According to r²SCAN+rVV10+SOC, CaNi4Sn2(101) surface [I4/mcm] (10.9 Å slab) has a density of states within about 0.2 eV of the Fermi energy of 0.669 states/eV per atom.